First-principles data

## vapor-phase conversion of IrCl3 and AlH(CH3)2 into IrHCl2 and Al(CH3)2Cl by exchange of ligands
ωB97X-D3(BJ) results
length of the new iridium–hydrogen bond in the first reaction product: 1.54 angstrom
MBO of the newly formed Ir–H bond in product 1: 0.98
net atomic charge of Ir in the first product by Hirshfeld partitioning: 0.21 e
Al-Cl bond length in the second product (bond formed by the reaction): 2.11 angstrom
Mayer's bond order for the new aluminum-chlorine bond in the second-listed product: 1.14
Hirshfeld charge of the aluminum atom in the second product: 0.58 e